Calculated properties

1. K2TaO3(OH) (Cm, monoclinic): HSE06 calculated E_gap 3.83 eV
2. delafossite AgNiO2 (R-3m, rhombohedral): r²SCAN+U calculated E_gap 0.00 eV